First-principles data

ωB97M-V//r2SCAN+rVV10 gives the reaction HfCl4 → HfCl3* + Cl* at a full inhibitor layer of aniline (bound by aniline + OH* → C6H6N* + H2O; 3.3 per nm²), less one molecule per cell, on hydroxyl-covered hexagonal La2O3(0001) (OH coverage 10.0 nm⁻²) (cell footprint 1.20 nm²) (remark: not checked against measurements; from a constrained structure, not a true saddle; the inhibitors move aside, over an unknown barrier; the slab has a lower form; the surface has many forms, and lower ones may exist) an apparent activation energy relative to the separated reactants of -1.57 eV, a transition-state energy relative to the adsorbed state of 0.35 eV and a ΔE_TS, inhibited minus uninhibited surface, each at its best site of 1.70 eV.
transition-state theory on r2SCAN+rVV10 predicts that the reaction Hf(NMe2)4 → HfC8H24N4(H)* (in which the surface's O-H bond parts, with what it took from the surface in brackets; Hf(NMe2)4 = tetrakis(dimethylamido)hafnium) at a full inhibitor layer of butyl(dimethylamino)dimethylsilane (bound by SiMe2(nBu)(NMe2) + H* → SiC6H15* + C2H7N; 2.5 per nm²) on amorphous HfO2 with 6.7 OH per nm² (1.19 nm² cell, gas at 10 Pa) (remark: not checked against measurements; a product has no bond to the surface, and might desorb; one patch of a glass that a learned potential made; with estimated vibrations) has a log10 of the backward rate constant (s⁻¹) at 250 °C of 10.0.
HSE06-D3(BJ)//r2SCAN+rVV10 gives the reaction MoH2(C5H5)* + H2 → MoH3(C5H5)* + H* (with that H on an atom that held the fragment) on hydroxylated monoclinic ZrO2(-111), with 4.5 bridging OH per nm², carrying the product of O-H* + MoCp2H2 → O-MoH2(C5H5)* + CpH (cell footprint 1.33 nm²) (remark: not checked against measurements; a higher saddle may lie on the way; an unconfirmed saddle) a transition-state energy relative to the adsorbed state of 0.55 eV and an apparent activation energy relative to the separated reactants of 0.38 eV.
transition-state theory on r2SCAN+rVV10 predicts that the reaction HfCl4 → HfCl3* + Cl* at a full inhibitor layer of (dimethylamino)trimethylsilane (bound by SiMe3(NMe2) → SiC5H14N* + ½ H2; 2.0 per nm²) on bare Rh(111) (0.99 nm² cell, gas at 10 Pa) (remark: not checked against measurements; from a constrained structure, not a true saddle; r2SCAN+rVV10's magnetism here may be an artefact; the inhibitors move aside, over an unknown barrier; the rate leaves out the wait in a deeper state, so may be far too fast; the top may be a constrained point on the way into the layer; with estimated vibrations) has a log10 of the prefactor of the reaction from the adsorbed state in s⁻¹ at 250 °C of 12.5 and a log10 of the forward rate constant from the adsorbed state (s⁻¹) at 250 °C of 7.5.
rev-vdW-DF2//r2SCAN+rVV10 gives the reaction O-[C3H9Si]* + Ru(EtCp)2 → O-Ru(EtCp)* + [C3H9Si]EtCp (Ru(EtCp)2 = bis(ethylcyclopentadienyl)ruthenium) at a full inhibitor layer of (dimethylamino)trimethylsilane (bound by SiMe3(NMe2) + H* → SiC3H9* + C2H7N; 2.5 per nm²) on a-Si2N2O surface with 1.7 NH2 nm⁻², 3.4 OH nm⁻² and 3.4 NH nm⁻² (cell footprint 1.18 nm²) (remark: not checked against measurements; from a constrained structure, not a true saddle; its edge-sharing tetrahedra may be unusually reactive; one patch of a glass that a learned potential made; the slab has a lower form) an apparent activation energy relative to the separated reactants of 4.89 eV and a transition-state energy relative to the adsorbed state of 5.48 eV.
transition-state theory on rev-vdW-DF2//r2SCAN+rVV10 gives (cyclopentadienyl)tris(dimethylamido)hafnium adsorbed on a full inhibitor layer of CF3COOH (bound by CF3COOH + OH* → C2O2F3* + H2O; 3.4 per nm²), less one molecule per cell, on amorphous SiO2 surface bearing 4.1 OH groups per nm² (surface cell area 1.45 nm², p = 10 Pa) (remark: not checked against measurements; one patch of a glass that a learned potential made; the slab has a lower form; with estimated vibrations) a log10 of the equilibrium fractional coverage by the intact molecule at 250 °C, ignoring reactions of -9.8.
transition-state theory on r2SCAN+rVV10 predicts that WF6 adsorbed on a full inhibitor layer of butanethiol (bound by BuSH → C4H9S* + ½ H2; 6.1 per nm²) on bare W(110) (1.48 nm² cell, gas at 10 Pa) (remark: not checked against measurements; the adsorbed precursor is ionized, so this holds only at about one per cell; with estimated vibrations) has a log10 of the equilibrium fractional coverage by the intact molecule at 400 °C, ignoring reactions of -5.7.
transition-state theory on rev-vdW-DF2//r2SCAN+rVV10 gives (1,3-cyclohexadiene)(p-cymene)ruthenium adsorbed on a full inhibitor layer of bis(dimethylamino)dimethylsilane (bound by SiMe2(NMe2)2 → SiC4H12N* + C2H6N*; 1.1 per nm²), less one molecule per cell, on bare (100) face of TiN (cell footprint 1.78 nm²) (remark: not checked against measurements; with estimated vibrations) an Arrhenius activation energy of molecular desorption at 250 °C of 1.01 eV, a log10 k_des (k_des in s⁻¹) for desorption of the intact molecule at 150 °C of 6.9, a log10 k_des (k_des in s⁻¹) for desorption of the intact molecule at 250 °C of 9.2 and a log10 k_des (k_des in s⁻¹) for desorption of the intact molecule at 350 °C of 10.7.
transition-state theory on r2SCAN+rVV10 predicts that trimethylindium adsorbed on a full inhibitor layer of aniline (bound by aniline + OH* → C6H6N* + H2O; 4.5 per nm²), less one molecule per cell, on amorphous Al2O3 surface bearing 7.2 OH groups per nm² (cell footprint 1.11 nm²) (remark: not checked against measurements; one patch of a glass that a learned potential made; the slab has a lower form; with estimated vibrations) has an Arrhenius activation energy of molecular desorption at 250 °C of 1.16 eV, a log10 of the prefactor of molecular desorption in s⁻¹ at 250 °C of 20.5, a log10 k_des (k_des in s⁻¹) for desorption of the intact molecule at 150 °C of 6.7, a log10 k_des (k_des in s⁻¹) for desorption of the intact molecule at 250 °C of 9.4 and a log10 k_des (k_des in s⁻¹) for desorption of the intact molecule at 350 °C of 11.1.
ωB97M-V//r2SCAN+rVV10 predicts that the reaction Ru(dmbd)(CO)3 → Ru(dmbd)(CO)2* + CO (Ru(dmbd)(CO)3 = tricarbonyl(2,3-dimethylbutadiene)ruthenium) on amorphous Si3N4 with F and NH surface densities of 4.3 and 4.3 nm⁻², respectively (cell footprint 1.16 nm²) (remark: not checked against measurements; its edge-sharing tetrahedra may be unusually reactive; one patch of a glass that a learned potential made; the slab has a lower form) has a reaction energy between isolated reactants and isolated products of 0.40 eV.
transition-state theory on r2SCAN+rVV10 predicts that the reaction Ir(acac)3 → C15H20IrO6* + H* (by C-H scission; Ir(acac)3 = tris(acetylacetonato)iridium) at a full inhibitor layer of (dimethylamino)trimethylsilane (bound by SiMe3(NMe2) → SiC5H14N* + ½ H2; 1.9 per nm²), less one molecule per cell, on bare ruthenium(0001) (surface cell area 1.57 nm², p = 10 Pa) (remark: not checked against measurements; assumes that the H is carried off; with estimated vibrations) has a lg(r_net / s⁻¹) per site, competing pathways excluded, T = 150 °C of 4.1, a lg(r_net / s⁻¹) per site, competing pathways excluded, T = 250 °C of 4.0 and a lg(r_net / s⁻¹) per site, competing pathways excluded, T = 350 °C of 4.0.
optB88-vdW//r2SCAN+rVV10 gives a full inhibitor layer of iodoethane (bound by EtI → C2H5* + I*) on bare Mo(110) (1.54 nm² cell, 2.6 molecules per nm²) (remark: r2SCAN+rVV10 missed its lab check on layers' densities and losses) an average energy change of the reaction per molecule of -3.26 eV.
HSE06-D3(BJ)//r2SCAN+rVV10 predicts that HfCl4 adsorbed on hydroxylated rutile SnO2 (110) slab with 4.7 terminal OH/nm² and 4.7 bridging OH/nm² (cell footprint 1.29 nm²) (remark: not checked against measurements; sensitive to the slab's thickness) has a non-dissociative adsorption energy (negative if bound) of -2.13 eV.
transition-state theory on optB88-vdW//r2SCAN+rVV10 predicts that H2 adsorbed on Cu2O(100) with 5.6 bridging OH per nm² (a model of copper's native oxide), carrying the product of Ru(C6H6)(chd) → C12H13Ru* + H* (by C-H scission, and then H2O leaves to the gas, taking the surface's OH with it) (surface cell area 1.43 nm², p = 10 Pa) (remark: not checked against measurements; the precursor's own reaction is doubtful) has a log10 of the equilibrium fractional coverage by the intact molecule at 250 °C, ignoring reactions of -7.7.
r2SCAN+rVV10 gives the reaction MoOCl4 → MoOCl3* + Cl* (opening one of the surface's Si-Ge bonds) on Si0.5Ge0.5(100)-(2×1), with one H on each dimer atom (1.22 nm² cell) (remark: this method missed its lab check on barriers; a lower path may exist; a spin crossing wasn't calculated; a structure isn't fully relaxed; its electronic state is in doubt; one random arrangement of the alloy; other bonds change too) an apparent activation energy relative to the separated reactants of 0.00 eV.
transition-state theory on r2SCAN+rVV10 gives the reaction HfCl4 → HfCl3* + Cl* at a full inhibitor layer of 3-hexyne (bound by hexyne + H* → C6H11*; 2.8 per nm²) on wurtzite-structure (B4) CoO(0001) with 5.7 bridging OH per nm², standing in for the native oxide of cobalt (surface cell area 1.40 nm², p = 10 Pa) (remark: not checked against measurements; from a constrained structure, not a true saddle; the top may be a constrained point on the way into the layer; the top of the way in, as none of the reaction's own was located; with estimated vibrations) a log10 of the prefactor of the reaction from the adsorbed state in s⁻¹ at 250 °C of 12.1 and a log10 of the forward rate constant from the adsorbed state (s⁻¹) at 250 °C of 6.3.
r2SCAN+rVV10 gives the reaction Mo(NMe2)3* + H2 → MoH(NMe2)2* + HNMe2 on amorphous TiO2 surface with 4.1 OH groups per nm² after tetrakis(dimethylamido)molybdenum reacts with O-H* to form O-Mo(NMe2)3* and release dimethylamine (cell footprint 1.46 nm²) (remark: not checked against measurements; one patch of a glass that a learned potential made; the precursor's own reaction is doubtful) a ΔE_r for forming the adsorbed products from the non-interacting reactants of -0.10 eV and a net reaction energy with reactants and products at infinite separation and the surface annealed of 0.98 eV.
transition-state theory on r2SCAN+rVV10 gives the reaction MoO2Cl2 → MoO2Cl2* (between the inhibitors) at a full inhibitor layer of butanethiol (bound by BuSH → C4H9S* + H*; 4.4 per nm²), less one molecule per cell, on bare (010) surface plane of NiSi (Pnma indexing, shortest cell edge along b) (surface cell area 1.13 nm², p = 10 Pa) (remark: not checked against measurements; from a constrained structure, not a true saddle; the reference layer relaxed to a lower form; the slab has a lower form; the top may be a constrained point on the way into the layer; with estimated vibrations) a log10 of the prefactor of the reaction from the adsorbed state in s⁻¹ at 400 °C of 12.2 and a log10 of the forward rate constant from the adsorbed state (s⁻¹) at 400 °C of 9.7.
transition-state theory on optB88-vdW//r2SCAN+rVV10 predicts that H2 adsorbed on AlN(0001), with NH2 on three in four of the top Al atoms and NH3 on the rest, carrying the product of N-H* + Ru(dmpd)2 → N-Ru(dmpd)* + Hdmpd (cell footprint 1.00 nm²) (remark: not checked against measurements; the polar slab has an unscreened field; the precursor's own reaction is doubtful; the reference surface relaxed to a lower form) has an Arrhenius activation energy of molecular desorption at 250 °C of 0.02 eV, a log10 k_des (k_des in s⁻¹) for desorption of the intact molecule at 150 °C of 11.5, a log10 k_des (k_des in s⁻¹) for desorption of the intact molecule at 250 °C of 11.6, a log10 k_des (k_des in s⁻¹) for desorption of the intact molecule at 350 °C of 11.6 and a log10 k_des (k_des in s⁻¹) for desorption of the intact molecule at 450 °C of 11.6.
r2SCAN+rVV10 predicts that HfCl4 adsorbed on a full inhibitor layer of pyridine (bound by pyridine → C5H4N* + H*; 2.0 per nm²) on amorphous MoO3 surface bearing 4.1 OH groups per square nanometer, a model of the native oxide on Mo metal (cell footprint 1.46 nm²) (remark: not checked against measurements; its electronic state is in doubt; one patch of a glass that a learned potential made) has a non-dissociative adsorption energy (negative if bound) of -2.01 eV.
rev-vdW-DF2//r2SCAN+rVV10 predicts that the reaction O-H* + MoCl5 → O-MoCl4* + HCl at a full inhibitor layer of 3-hexyne (bound by hexyne + H* → C6H11*; 2.7 per nm²), less one molecule per cell, on amorphous WO3 with 4.1 OH per nm² (a model of tungsten's native oxide) (1.46 nm² cell) (remark: not checked against measurements; one patch of a glass that a learned potential made) has a reaction energy between isolated reactants and isolated products of 0.52 eV.
r2SCAN+rVV10 gives the reaction [C6H6N]* + MoCl5 → Cl* + [C6H6N]MoCl4 at a full inhibitor layer of aniline (bound by aniline + OH* → C6H6N* + H2O; 4.9 per nm²), less one molecule per cell, on hydroxylated wurtzite ZnO(0001), with 5.6 bridging OH per nm² (1.44 nm² cell) (remark: not checked against measurements; other bonds change too; the polar slab has an unscreened field; the reference layer relaxed to a lower form) a reaction energy between isolated reactants and isolated products of -0.34 eV.
transition-state theory on optB88-vdW//r2SCAN+rVV10 gives Co(CO)3(NO) adsorbed on a full inhibitor layer of aniline (bound by aniline → C6H6N* + ½ H2; 5.4 per nm²), less one molecule per cell, on bare copper(111) (surface cell area 1.48 nm², p = 10 Pa) (remark: not checked against measurements; with estimated vibrations) a log10 of the equilibrium fractional coverage by the intact molecule at 250 °C, ignoring reactions of -9.8.
transition-state theory on rev-vdW-DF2//r2SCAN+rVV10 predicts that the reaction SiCl4 → SiCl3* + Cl* on pristine Ge(100) with tilted dimers in a p(2×2) arrangement (surface cell area 1.28 nm², p = 10 Pa) (remark: this method missed its lab check on sticking probabilities; a lower path may exist) has a lg(r_net / s⁻¹) per site, competing pathways excluded, T = 150 °C of -1.3, a lg(r_net / s⁻¹) per site, competing pathways excluded, T = 250 °C of -1.0 and a lg(r_net / s⁻¹) per site, competing pathways excluded, T = 350 °C of -1.1.